Computed values

Task: estimate the DFT-r2SCAN result for a Ga atom (with a share of the trapped electrons; neighbours O at 1.94, 1.95 and 1.97 Å; nearest metal Zn at 2.44 Å; 1.47 Å from the defect) at an O vacancy holding one H (charge -1; as H on metal; the missing O was bonded to 3 In and 1 Ga; nearest metals Ga at 1.5 Å, Zn at 1.9 Å, Ga at 2.2 Å, Zn at 3.2 Å and Ga at 3.3 Å) in amorphous InGaZnO4 (remark: not checked against measurements; a learned potential made the glass; metals trap two of the electrons, and in HSE06 such forms are almost never as stable as charge +1; without the cell's charged background, about 0.2 eV higher per unit of positive charge; with the core hole its sign may differ).
Answer: initial-state Ga 1s core-level binding energy shift relative to the Ga average in the defect-free film 0.24 eV and initial-state contribution to the Ga 1s binding energy shift, referenced to the same atom with no defect present -0.08 eV

Task: estimate the DFT-r2SCAN result for a Ga atom (with a share of the trapped electrons; neighbours O at 1.88, 1.97 and 1.99 Å; nearest metal Ga at 2.67 Å; 1.55 Å from the defect) at an O vacancy (charge 0; the missing O was bonded to 3 Ga; nearest metals Ga at 1.5 Å, Ga at 1.6 Å, Ga at 2.2 Å, Ga at 3.4 Å and Ga at 3.5 Å) in non-crystalline Ga2O3 (remark: not checked against measurements; a learned potential made the glass; with the core hole its sign may differ).
Answer: initial-state Ga 1s core-level binding energy shift relative to the Ga average in the defect-free film -0.14 eV and initial-state contribution to the Ga 1s binding energy shift, referenced to the same atom with no defect present -0.25 eV